| Formula | Space group | System | Method | Remark | Result |
|---|---|---|---|---|---|
| 4H-SiC | P63mc | N on C's site next to interstitial N, in its lowest form at each charge | DD-r2SCAN | not checked against measurements | lowest principal value of the elastic dipole (positive if it expands the crystal) (charge +1, Fermi level at the valence band top) 2.4 eV; middle principal value of the elastic dipole (positive if it expands the crystal) (charge +1, Fermi level at the valence band top) 5.6 eV; highest principal value of the elastic dipole (positive if it expands the crystal) (charge +1, Fermi level at the valence band top) 27.9 eV |
| baddeleyite-type HfO2 | - | Ta-on-Hf substitution complexed with an Y-on-Hf substitution, global-minimum configuration found for each charge state | DD-r2SCAN | the supercell may bias an open shell's anisotropy; not checked against measurements | lowest principal value of the elastic dipole (positive if it expands the crystal) (charge -1, Fermi level at the valence band top) 5.3 eV; middle principal value of the elastic dipole (positive if it expands the crystal) (charge -1, Fermi level at the valence band top) 6.5 eV; highest principal value of the elastic dipole (positive if it expands the crystal) (charge -1, Fermi level at the valence band top) 11.0 eV |